Computed values

BiCuH₄ [R3̄m] was studied in r²SCAN, where its density equals 7.415 g/cm³, its mean distance to the nearest neighbour equals 1.857 Å, its lattice constant a equals 3.196 Å, its lattice constant c equals 21.00 Å and its mean distance from the H site to its first shell of neighbours equals 2.256 Å.
Within r²SCAN, defect chalcopyrite CdGa₂Se₄ (+1.5% biaxial strain in the (110) plane, other dimensions held) is found to have a hole mass (harmonic mean over directions) of 0.408 m_e, an energy relative to the unstrained cell of 2.864 meV/atom and a mean in-plane stress, positive in tension of 1.305 GPa.
Within r²SCAN, As₄In₅N [R3m] is found to have a formation energy of -0.19 eV/atom.
Within GGA-PBEsol, ordered Cd₂BeS₁.₅Se₁.₅ [P3m1] is found to have a volume of 22.5 Å³/atom.
Within rigid-ion Morse (force field), ordered Mg₀.₅Zn₀.₅O [C2/c] is found to have a volume of 9.3 Å³/atom.
Zr2RuNiSi2 [R-3m] was studied in DFT-LDA, where its density of states within about 0.2 eV of the Fermi level equals 0.387 states/eV per atom.
Within GGA-PBE, Cl₃K₂Na [P3̄m1] is found to have a lowest optical phonon at the zone centre (negative if imaginary) of 71.03 cm⁻¹, a mean electronic relative permittivity of 2.363, a long-wavelength refractive index (mean over directions) of 1.537 and a birefringence (extraordinary less ordinary index) of 0.003.
CNNbTa [Pm] (+1.5% uniaxial strain along [100]) was studied in r²SCAN, where its density of states within about 0.2 eV of the Fermi level equals 0.505 states/eV per atom, its energy relative to the unstrained cell equals 1.047 meV/atom and its uniaxial stress, positive in tension equals 1.834 GPa.